Formula  Space group  Case  Theory  Remark  Result
Na2CdSnS4  I-4  +1.12% [110]/[001] shear strain  PET-MAD-S 1.6 (machine-learned potential)  -  strain energy per atom 0.215 meV atom⁻¹; shear stress 0.204 GPa
BaSrBi2S5  Cm  +1.2% shear strain between [100] and [010]  DFT (r2SCAN)  -  strain energy per atom 0.328 meV atom⁻¹; shear stress 0.297 GPa
LiScC  F-43m  uniaxially strained by +2% along [111]  PET-OMat-S (machine-learned potential)  -  strain energy per atom 1.649 meV atom⁻¹; uniaxial stress (+ tensile, − compressive) 2.206 GPa
Cd2ZnSeTe2  I-4m2  +1.2% shear strain between [001] and [100]  r2SCAN+D3(BJ)-ATM  -  strain energy per atom 0.327 meV atom⁻¹; shear stress 0.287 GPa
D022 NbAl3  -  uniaxial strain ∥ [100]: -1.5%, transverse dimensions constant  PET-OMat-S (machine-learned potential)  -  strain energy per atom 2.461 meV atom⁻¹; uniaxial stress (+ tensile, − compressive) -3.278 GPa
Cs2K2Mg4SbAs3  I4mm  +0.75% biaxial strain in the (001) plane  mBEEF  -  strain energy per atom 0.557 meV atom⁻¹; average in-plane normal stress (+ tensile, − compressive) 0.401 GPa
In2Si2S3O3  P1  -1% uniaxial strain along [001]  DFT (r2SCAN)  -  strain energy per atom 0.512 meV atom⁻¹; uniaxial stress (+ tensile, − compressive) -0.959 GPa
scheelite-type CaMoO4  I41/a  +0.5% (110) biaxial strain  vdW-DF-C09  -  strain energy per atom 0.277 meV atom⁻¹; average in-plane normal stress (+ tensile, − compressive) 0.706 GPa
rock salt SnTe  -  uniaxially strained by -2.25% along [001]  DFT-PBEsol  -  strain energy per atom 7.476 meV atom⁻¹; uniaxial stress (+ tensile, − compressive) -3.584 GPa
MgCd2O3  P-3m1  +0.75% (0001) biaxial strain  DFT-PBEsol  -  strain energy per atom 0.863 meV atom⁻¹; average in-plane normal stress (+ tensile, − compressive) 1.740 GPa
PdSe2  P21/c  +2% (001) biaxial strain  rVV10  -  strain energy per atom 3.481 meV atom⁻¹; average in-plane normal stress (+ tensile, − compressive) 1.277 GPa
W  -  uniaxially strained by +2.25% along [110]  OFR2  doubtful  strain energy per atom 8.703 meV atom⁻¹
zinc blende GaN  -  -0.8% (001) biaxial strain  rMS-RPBEl  -  strain energy per atom 0.663 meV atom⁻¹; average in-plane normal stress (+ tensile, − compressive) -1.164 GPa
SiO2  I-42d  uniaxial strain ∥ [110]: +3%, transverse dimensions constant  non-SCC DFTB (tight binding)  -  strain energy per atom 2.227 meV atom⁻¹; uniaxial stress (+ tensile, − compressive) 1.688 GPa
ZrO2  P42/nmc  +1% uniaxial strain along [100]  PET-MAD-S 1.6+D3(BJ) (machine-learned potential)  -  strain energy per atom 0.957 meV atom⁻¹; uniaxial stress (+ tensile, − compressive) 2.638 GPa
Cu2CdSnS2Se2  C2  -0.75% (001) biaxial strain  DFT-PBEsol  -  strain energy per atom 0.649 meV atom⁻¹; average in-plane normal stress (+ tensile, − compressive) -0.629 GPa
CaTiF6  Fm-3m  uniaxial strain ∥ [110]: +2%, transverse dimensions constant  DFT-PBEsol  -  strain energy per atom 1.998 meV atom⁻¹; uniaxial stress (+ tensile, − compressive) 1.801 GPa
alpha-AgGaO2  -  uniaxially strained by -3% along [0001]  DFT (r2SCAN)  -  strain energy per atom 14.55 meV atom⁻¹; uniaxial stress (+ tensile, − compressive) -12.99 GPa
MgCN2  R-3m  +2% (11-20) biaxial strain  DFT-PBEsol  -  strain energy per atom 7.170 meV atom⁻¹; average in-plane normal stress (+ tensile, − compressive) 5.416 GPa
Ta8AlGaGe2  P422  -1.2% (001) biaxial strain  PET-OMAD-S (machine-learned potential)  -  strain energy per atom 4.800 meV atom⁻¹; average in-plane normal stress (+ tensile, − compressive) -3.916 GPa
GaAlAsSb  R3m  -1% biaxial strain in the (0001) plane  PET-OMat-S (machine-learned potential)  -  strain energy per atom 2.022 meV atom⁻¹; average in-plane normal stress (+ tensile, − compressive) -1.191 GPa
ScAl2N3  I-4m2  +2% uniaxial strain along [001], other dimensions held  SevenNet-0 (machine-learned potential)  -  strain energy per atom 3.556 meV atom⁻¹; uniaxial stress (+ tensile, − compressive) 4.793 GPa
thortveitite (Sc2Si2O7)  -  uniaxial strain ∥ [001]: +1%, transverse dimensions constant  MACE-MPA-0+D3(BJ) (machine-learned potential)  -  strain energy per atom 0.874 meV atom⁻¹; uniaxial stress (+ tensile, − compressive) 2.384 GPa
Mg5ZnO6  P4/mmm  ε_biax = +3% in the (001) plane, all other strains zero  PET-MAD-S 1.6 (machine-learned potential)  -  strain energy per atom 18.98 meV atom⁻¹; average in-plane normal stress (+ tensile, − compressive) 9.901 GPa
ordered SrSe0.8Te0.2  Immm  uniaxially strained by +3.6% along [001]  optB88-vdW  -  strain energy per atom 7.659 meV atom⁻¹; uniaxial stress (+ tensile, − compressive) 2.115 GPa
Cu2ZnSnS4  I-4  ε_biax = +2.4% in the (001) plane, all other strains zero  PET-OMat-S (machine-learned potential)  -  strain energy per atom 10.05 meV atom⁻¹; average in-plane normal stress (+ tensile, − compressive) 3.127 GPa
NiAs-type AlAs  -  uniaxially strained by +2% along [0001]  hybrid DFT (HSE06)  doubtful  strain energy per atom 2.940 meV atom⁻¹
HgPtCl6  C2/m  uniaxially strained by +3% along [001]  DFT (LDA)  -  strain energy per atom 1.509 meV atom⁻¹; uniaxial stress (+ tensile, − compressive) 0.775 GPa
cinnabar (HgS)  P3221  -4.5% biaxial strain in the (10-10) plane  r2SCAN+D3(BJ)  -  strain energy per atom 16.52 meV atom⁻¹; average in-plane normal stress (+ tensile, − compressive) -2.598 GPa
zinc-blende ZnS  F-43m  +2% uniaxial strain along [110]  DFT (r2SCAN)  -  strain energy per atom 2.241 meV atom⁻¹; uniaxial stress (+ tensile, − compressive) 1.898 GPa
TiAg  Pmma  -2.4% biaxial strain in the (010) plane  HSE03  doubtful  strain energy per atom 10.68 meV atom⁻¹
stannite Cu2CdGeTe4  -  uniaxial strain ∥ [001]: +1.6%, transverse dimensions constant  DFT-PBEsol  -  strain energy per atom 1.540 meV atom⁻¹; uniaxial stress (+ tensile, − compressive) 1.086 GPa